Computed values

| crystal | space group | theory | states at the Fermi level per eV per atom of its element (Y 4d) | states at the Fermi level per eV per atom of its element (Rh 4d) | states at the Fermi level per eV per atom of its element (P 3p) |
|---|---|---|---|---|---|
| YRh<sub>4</sub>P<sub>2</sub> | P4<sub>2</sub>/mnm, No. 136 | DFT-r2SCAN | 0.37 | 0.72 | 0.27 |